Computed values

Calculations on Ga5P4Sb in Imm2, no. 44 with PBEsol yield a hole mass (harmonic mean over directions) of 0.277 m_e.
Calculations on a sheet of VCrP2Se8 in C2 (2 layers) with r²SCAN+rVV10 yield a cleavage energy of 0.3 J/m².
Calculations on the (11-20) face of Cd2Zn3S4Se in R3m, no. 160 (t_film = 7.9 Å) with HSE06 yield an electron affinity of 3.6 eV.
With PBE+D3(BJ), we obtain for the Fe_Mo defect (next to 6 S) in Mo2S3Se in R3m, no. 160 (1 in every 8 substituted) a net spin moment of the cell of 2.003 μB and a largest spin moment on one atom of 1.792 μB.
With r²SCAN+rVV10, we obtain for In2TeSe in Cm, no. 8 (remark: doubtful: it includes the strain energy of another functional's geometry) a formation energy of -0.5 eV per atom.
With r²SCAN, we obtain for B4P3N in Pm-3m, no. 221 (remark: doubtful: it includes the strain energy of another functional's geometry) an energy of mixing from BP and BN in the Fm-3m structure of 291.8 meV/atom.
With PBE, we obtain for rock-salt CsCl in Fm-3m a calculated smallest direct gap of 5.093 eV. Measurements on CsCl (CsCl type, Pm-3m) find a band gap of 8.3 eV (mostly low-temperature values).
With r²SCAN+D3(BJ)-ATM, we obtain for a two-dimensional (2D) nanosheet of Mo3S4Se2 in Cm, no. 8 (2-layer-thick film) a calculated smallest direct gap of 1.257 eV.
With PET-OMat-S (machine-learned potential), we obtain for CoRuSi4 in P4/mmm, no. 123 a volume of 14 Å³ per atom.
With AM05, we obtain for the (110) face of PbGe in F-43m, no. 216 (t_film = 13.7 Å) a work function of 4.1 eV.
With PBEsol, we obtain for ScAlO3 (scandium orthoaluminate) in R3c, no. 161 (remark: doubtful) an electron effective mass of 2.74 electron masses.
With HSE06@PBE, we obtain for the (110) surface of KF in Fm-3m (20.6 Å film) a calculated smallest direct gap of 6.681 eV. Experimentally, bulk KF (NaCl structure, Fm-3m) has a band gap of 11.0 eV (approximate value).
Calculations on In2AlAs2Sb in P3m1, no. 156 with PBEsol yield a volume of 28 Å³ per atom.
Calculations on the (110) face of TaNbSe8 in P422, no. 89 (t_film = 8.3 Å) with PBEsol (remark: doubtful) yield a density of states at the Fermi level of 0.482 states/eV per atom.
With LDA, we obtain for the (010) face of FeNiB2 in Pmc2_1, no. 26 (t_film = 7.8 Å) (remark: doubtful) a work function of 5.5 eV.
Calculations on As substituting for Ge (site 3 of 3) in Ge3Si13 in R3m (1 in 6) with LDA yield a calculated gap between filled and empty levels of 0.000 eV.
With PBE+D3(BJ), we obtain for a two-dimensional (2D) nanosheet of 3R-tungsten(IV) sulfide (3-layer-thick film) a cleavage energy of 0.6 J/m².
With rVV10, we obtain for the In_Pb defect in β-plumbous oxide in Pbcm, no. 57 (1 in every 16 substituted) a substitution energy of 0.6 eV.
With PBE+D3(BJ), we obtain for a sheet of HfZrS3Te in Cm (1 layer) (remark: doubtful) a work function of 5.0 eV.
Calculations on the (110) face of CsSrCl3 (cesium strontium chloride) in Cmcm, no. 63 (t_film = 4.1 Å) with HSE06@PBE yield an ionization energy of 7.4 eV.
With PBE, we obtain for the (101) face of collapsed tetragonal calcium iron arsenide (t_film = 7.3 Å) (remark: doubtful: it includes the strain energy of another functional's geometry) a surface energy of 1.5 J/m².
With PBE, we obtain for the Ga_i^{×} defect in GaN (gallium mononitride) (cell size N_atoms = 36) a largest shift of a host atom of 0.859 Å.
Calculations on the (110) face of CsCl-type caesium auride (t_film = 12.4 Å) with PBE yield a calculated band gap of 1.5 eV. When bulk CsAu (CsCl type, Pm-3m) is measured, the optical gap is 2.6 eV (298 K).
With PBEsol, we obtain for LuGaO3 in C2/m, no. 12 a shear modulus (Hill average) of 57.10 GPa and a Young's modulus (Hill average) of 150.8 GPa.